V_Al near the interface of coherently strained Al0.5Ga0.5N on GaN(0001), 1.6 Å into Al0.5Ga0.5N from interface 1, Ga-face (0001) GaN against Al0.5Ga0.5N, site bonded to 4 N by HSE (remark: one site in one model; this method missed its lab check) => vertical transition level relative to the valence band maximum of GaN, q = 0 → -1 2.01 eV, E_relax after vertical transition (0 → -1) 0.65 eV, vertical transition level relative to the valence band maximum of GaN, q = -1 → 0 0.82 eV, E_relax after vertical transition (-1 → 0) 0.54 eV, ΔQ between the relaxed geometries of charge states 0 and -1 2.0 amu^½ Å
Ga-site vacancy close to the interface of SiO2 on the polar GaN faces, 3.9 Å into GaN from interface 2, N-polarity (000-1) face of GaN touching SiO2, 4 bonds to N by HSE (remark: one site in one model; a metastable level; the defect moves or rebonds away from this site; not converged with the cell's size; this method missed its lab check; includes rebonding) => vertical transition level relative to the valence band maximum of GaN, q = +2 → +1 2.97 eV, E_relax after vertical transition (+2 → +1) 1.50 eV, vertical transition level relative to the valence band maximum of GaN, q = +1 → +2 0.05 eV, E_relax after vertical transition (+1 → +2) 1.42 eV, ΔQ between the relaxed geometries of charge states +2 and +1 15.5 amu^½ Å
interstitial O near the interface of HfO2 on GaN(0001), 5.4 Å into the GaN from interface 2, the N face, (000-1), of GaN against HfO2, bonded to 4 Ga at charge +2, bonded to 2 Ga + 1 N at charge 0 by HSE (remark: one site in one model; a metastable level; includes a wider rearrangement of the stack; the defect moves or rebonds away from this site; this method missed its lab check; includes rebonding) => vertical transition level relative to the valence band maximum of GaN, q = +1 → 0 2.98 eV, E_relax after vertical transition (+1 → 0) 1.67 eV, vertical transition level relative to the valence band maximum of GaN, q = 0 → +1 -0.22 eV, E_relax after vertical transition (0 → +1) 1.53 eV, ΔQ between the relaxed geometries of charge states +1 and 0 20.0 amu^½ Å
gallium vacancy near the interface of Al2SiO5 with the (0001) surface of GaN, depth 0.8 Å in GaN, interface 1 = Ga-polar (0001) GaN meeting Al2SiO5, 3 N + 1 O nearest neighbours by HSE (remark: one site in one model; a metastable level; the defect moves or rebonds away from this site; includes a wider rearrangement of the stack; not converged with the cell's size; this method missed its lab check; includes rebonding) => vertical transition level relative to the valence band maximum of GaN, q = +3 → +2 2.98 eV, E_relax after vertical transition (+3 → +2) 1.50 eV, vertical transition level relative to the valence band maximum of GaN, q = +2 → +3 0.12 eV, E_relax after vertical transition (+2 → +3) 1.37 eV, ΔQ between the relaxed geometries of charge states +3 and +2 5.0 amu^½ Å